Simulation summary

Compound; Symmetry; System; Method; Remark; Result
Ti3C2F; P-4m2; carbon-site phosphorus, site fraction 1/8; PET-OMat-S (machine-learned potential); -; substitution energy E_sub -0.43 eV
Pt2GeSi(100); Pmn21; 7.3 Å slab; DFT-LDA; doubtful: it includes the strain energy of another functional's geometry; surface formation energy 1.63 J m-2
InGaSe2; R3m; nanosheet, 1-layer; DFT-LDA; -; cleavage energy Ecl 0.17 J m-2
rock salt titanium carbide(110); Fm-3m; 10.7 Å slab; vdW-DF; -; computed bandgap 0.00 eV